Computed values

amorphous oxide with a metal composition of In:Ga:Zn = 5:1:6, O atom (neighbours In at 2.09 Å (which has 4 O), In at 2.31 Å (4 O), In at 2.31 Å (6 O), In at 2.43 Å (6 O); 2.53 Å from the defect) at an O vacancy holding one H (charge +1; as H on metal; the missing O was bonded to 2 In and 2 Zn; nearest metals Zn at 1.9 Å, In at 2.0 Å, In at 2.2 Å, Zn at 2.4 Å and Zn at 3.0 Å) / r2SCAN ΔSCF (remark: not checked against measurements; a learned potential made the glass; without the cell's charged background, about 0.2 eV higher per unit of positive charge) / core-level O 1s binding-energy shift (relative to its element's mean in the defect-free film) 0.13 eV
amorphous Al2O3 on amorphous SiO2, O atom (bonded to 3 Al at 1.75 to 1.88 Å; 4.2 Å from the defect's centre; 5.3 Å into the amorphous Al2O3 from the interface) at interstitial H (charge +1; 5.1 Å into the amorphous Al2O3 from the interface) in a stack / r2SCAN ΔSCF on HSE06 geometries (remark: atoms' shifts narrowly missed their lab check; one small model of the interface; includes a wider rearrangement of the stack) / core-level O 1s binding-energy shift (relative to the same atom without the defect) 0.41 eV